First-principles data

[r2SCAN+rVV10] K4SnSe4 in Pnma: closest Sn–Se contact distance = 2.51 Å, closest K–Se contact distance = 3.22 Å
[r2SCAN meta-GGA] Cu6GaSi in Pmm2: distance between nearest copper atoms = 2.51 Å, closest Cu–Si contact distance = 2.52 Å, closest Cu–Ga contact distance = 2.54 Å